Calculated properties

formula & space group & functional & result \\
\hline
chalcopyrite InCuTe₂ & - & HSE06 with spin-orbit coupling & difference between the direct and fundamental band gaps (HSE06+SOC) 0.00 eV; HSE06 band gap reduction due to spin-orbit coupling 0.25 eV \\
SnK₂As₂S₆ & P3̄, #147 & HSE06 with spin-orbit coupling & difference between the direct and fundamental band gaps (HSE06+SOC) 0.30 eV; HSE06 band gap reduction due to spin-orbit coupling 0.00 eV \\
SnInAgS₄ & Imma, #74 & HSE06 with spin-orbit coupling & difference between the direct and fundamental band gaps (HSE06+SOC) 0.12 eV; HSE06 band gap reduction due to spin-orbit coupling 0.00 eV \\
Zn₂Hg₂TeSe₃ & C2, #5 & HSE06 with spin-orbit coupling & difference between the direct and fundamental band gaps (HSE06+SOC) 0.00 eV; HSE06 band gap reduction due to spin-orbit coupling 0.15 eV \\
pyrochlore Hf₂Y₂O₇ & Fd3̄m, #227 & HSE06 with spin-orbit coupling & difference between the direct and fundamental band gaps (HSE06+SOC) 0.00 eV; HSE06 band gap reduction due to spin-orbit coupling 0.08 eV \\
Sc₅AgS₈ & F4̄3m, #216 & HSE06 with spin-orbit coupling & difference between the direct and fundamental band gaps (HSE06+SOC) 0.00 eV; HSE06 band gap reduction due to spin-orbit coupling 0.01 eV \\
BeSnSb2 & I-42d & HSE06 with spin-orbit coupling & difference between the direct and fundamental band gaps (HSE06+SOC) 0.22 eV; HSE06 band gap reduction due to spin-orbit coupling 0.23 eV; E_g (HSE06, no SOC) 0.51 eV \\
clausthalite (PbSe) & - & HSE06 with spin-orbit coupling & difference between the direct and fundamental band gaps (HSE06+SOC) 0.00 eV; HSE06 band gap reduction due to spin-orbit coupling 0.57 eV \\